Simulation summary

DFT-HSE06 predicts that polar orthorhombic (Pca21) ZrO2 with Ca on 3.12% of the cation sites and Nb on 6.25% of the cation sites (stress-free, one quasi-random Zr29Nb2CaO64 cell, single domain, axis 1 the long one and 3 along the polarization as counted from fluorite) (remark: not checked against measurements) has an elastic constant C44 of 86 GPa, an elastic constant C55 of 78 GPa and an elastic constant C66 of 117 GPa.
r²SCAN+rVV10 predicts that polar orthorhombic (Pca21) ZrO2 with Ti on 6.25% of the cation sites (stress-free, one quasi-random Zr30Ti2O64 cell, single domain, axis 1 the long one and 3 along the polarization as counted from fluorite) (remark: not checked against measurements) has an elastic constant C44 of 84 GPa, an elastic constant C55 of 78 GPa and an elastic constant C66 of 120 GPa.